DFT results

r2SCAN+rVV10 with HSE06 band edges predicts that the Cuᵢ defect in tetragonal ordered Mg₀.₅Zn₀.₅Se (P-4m2, #115) (an ordered alloy) (remark: a lower state may be missing) has a highest stable charge of 1 e and a lowest stable charge of 0.00 e.
r2SCAN with HSE06 band edges predicts that the Arᵢ defect in monoclinic boron carbide (Cm, #8) (remark: the carriers may be the host's own; a lower state may be missing; the guest may have taken a host atom's site) has a highest stable charge of 2 e and a lowest stable charge of -2 e.
DD-RSH-CAM gives Rh on Ga's site in luzonite Ga3AlAs4 (P-43m) (an ordered alloy) (remark: a charge may not be stable) a highest stable charge of 2 e and a lowest stable charge of -2 e.
r2SCAN+rVV10 with HSE06 band edges predicts that interstitial Co in GaAlSb2 (P-4m2) (an ordered alloy) (remark: a lower state may be missing; a further charge may be stable) has a highest stable charge of 1 e and a lowest stable charge of 0.00 e.
r2SCAN with HSE06 band edges predicts that the Rh_Al defect in monoclinic Al₃N₄Y (Cm, #8) (an ordered alloy, on the 2a site with 4 N neighbours at a mean 1.95 Å) has a highest stable charge of 2 e and a lowest stable charge of -2 e.
r2SCAN with HSE06 band edges gives the Au_Y defect in Y₃Al₅O₁₂ garnet a highest stable charge of 2 e and a lowest stable charge of -2 e.
r2SCAN with HSE06 band edges gives Zn on Si's site in Si2CN4 (Aea2) (remark: a further charge may be stable) a highest stable charge of 0.00 e and a lowest stable charge of -2 e.
DD-RSH-CAM predicts that the Ba_Sb defect in stibnite antimony sulfide (Pnma, #62) (on the 4c site with 6 S neighbours at a mean 2.84 Å) (remark: this method missed its lab check) has a highest stable charge of 1 e and a lowest stable charge of -1 e.
r2SCAN+rVV10 with HSE06 band edges predicts that the Ir_Cd defect in wurtzite cadmium sulphide (P6₃mc, #186) (remark: a charge may not be stable) has a highest stable charge of 3 e.
r2SCAN with HSE06 band edges gives the Tiᵢ defect in zircon (ZrSiO₄) (remark: a lower state may be missing) a highest stable charge of 4 e.
HSE06 predicts that the Pt_Zn defect in zinc(II) selenide has a highest stable charge of 1 e.
HSE06 gives Bi on B's site in cubic BAs (F-43m) (remark: a further charge may be stable) a highest stable charge of 2 e and a lowest stable charge of 0.00 e.